Q: What does DFT (PBEsol) give for tetragonal GaSb (space group I-4m2, No. 119)?
A: The volume is 22.8 Å³ per atom.

Q: What does PET-OMat-S (machine-learned potential) give for Z-phase TaCrN (space group P4/nmm, No. 129)?
A: The volume is 11.2 Å³ per atom.

Q: What does SevenNet-l3i5 (machine-learned potential) give for monoclinic Ca2V3O8 (space group C2/m, No. 12)?
A: The volume is 12.5 Å³ per atom.

Q: What does DFT (r2SCAN) give for InGa3Al4As8 (space group R3m)?
A: The volume is 23.5 Å³ per atom.